ωB97X-D3(BJ) predicts that the transition state of the gas-phase ligand exchange Ru(Me-amd)2(CO)2 + AlCl3 → Ru(Me-amd)Cl(CO)2 + Al(Me-amd)Cl2 (singlet path, step 1 of 2; Me-amd: N,N'-dimethylacetamidinate) has a Ru-N distance (bond that the reaction breaks) of 2.09 Å, a Ru-N Mayer bond order (bond that the reaction breaks) of 0.59, a Al-Cl distance (bond that the reaction breaks) of 2.15 Å, a Al-Cl Mayer bond order (bond that the reaction breaks) of 0.97, a Ru-Cl distance (bond that the reaction forms) of 3.13 Å and a Ru-Cl Mayer bond order (bond that the reaction forms) of 0.16.